Calculated properties

Within r2SCAN+rVV10, the band of the bend of OH bonded to Si (the 2nd highest in wavenumber of 3 such; one mode per cell) at the reacting site after the step O-H* + SiMe3(NC4H8) → O-SiMe2(NC4H8)* + CH4 on a-SiO2 (4.1 OH/nm²) (in-plane cell area of 1.5 nm²) (remark: such values missed their lab check in r2SCAN+rVV10; one small patch, and a learned potential made the glass; the product may have lower forms) is found to have a band position (harmonic approximation) of 1170 cm-1.

The band of the bend of OH bonded to two Hf (the 2nd highest in wavenumber of 6 such; one mode per cell) at the reacting site before the step O-H* + O-HfCl3* → (O)2HfCl2* + HCl (earlier: HfCl4 binds at O-H and loses Cl as HCl) on a-HfO2 (6.7 OH/nm²) (in-plane cell area of 1.2 nm²) was studied in PBEsol (remark: such values missed their lab check in r2SCAN+rVV10; one small patch, and a learned potential made the glass), where its band position (harmonic approximation) equals 958 cm-1.

The band of the N-H stretch of hydrogen-bonded NH2 bonded to Hf and Si (the lower in wavenumber of 2 such; one mode per cell) at the reacting site after the step N-HfCl(NH2)2* + NH3 → N-Hf(NH2)3* + HCl (earlier: HfCl4 binds at N-H and loses Cl as HCl, then NH3 replaces the grafted group's Cl with NH2, releasing HCl (twice)) on β-phase Si3N4 (0001) surface with areal densities of 6.0 NH2/nm² and 6.0 NH/nm² (in-plane cell area of 1.5 nm²) was studied in rev-vdW-DF2 (remark: such values missed their lab check in r2SCAN+rVV10; the product may have lower forms), where its band position (harmonic approximation) equals 3139 cm-1.

Within PBEsol, the band of the antisymmetric deformation of CH3 bonded to three Mo (the higher in wavenumber of 2 such; one mode per cell) at the reacting site after the step AlMe2(OiPr) → AlMe(OiPr)* + Me* on bare Mo(110) (1.1 nm² cell) (remark: such values missed their lab check in r2SCAN+rVV10; the product may have lower forms) is found to have a band position (harmonic approximation) of 1256 cm-1.